DFT results

Crystal	Space group	Case	Functional	Result
Sr2LuAsO6	C2/m	on the lattice of Sr2LuSbO6	r2SCAN meta-GGA	GH 62.60 GPa; polycrystalline Young's modulus (Hill) 157.8 GPa; Voigt-Reuss-Hill Poisson ratio ν_VRH 0.261; aggregate compressional wave velocity VP 5.559 km s⁻¹; vt (polycrystal) 3.163 km s⁻¹
TaCoPtAl5	Pmm2	-	MACE-MPA-0 (machine-learned potential)	GH 64.90 GPa; polycrystalline Young's modulus (Hill) 171.5 GPa; Voigt-Reuss-Hill Poisson ratio ν_VRH 0.321; aggregate compressional wave velocity VP 5.481 km s⁻¹; vt (polycrystal) 2.814 km s⁻¹; Debye temperature ΘD from the average sound velocity 385.4 K